Simulation summary

| Formula | Case | Functional | Remark | Log10 of the net rate per site in s⁻¹, ignoring competing reactions (250 °C) | Log10 of the net rate per site in s⁻¹, ignoring competing reactions (400 °C) | Log10 of the net rate per site in s⁻¹, ignoring competing reactions (550 °C) |
|---|---|---|---|---|---|---|
| OH-terminated amorphous SiO$_{2}$ (4.1 OH nm⁻²) | reaction [C7H17NO2Si]H* + MoO2Cl2 → [C7H17NO2Si]MoO2Cl* + HCl at a full inhibitor layer of (3-aminopropyl)triethoxysilane (bound by APTES + H* → SiC7H18NO2* + C2H6O; 1.4 per nm²), 1.45 nm² cell, gas at 10 Pa | transition-state theory on ωB97M-V//r2SCAN+rVV10 | not checked against measurements; one patch of a glass that a learned potential made; the slab has a lower form; with estimated vibrations | -4.2 | -3.3 | -2.7 |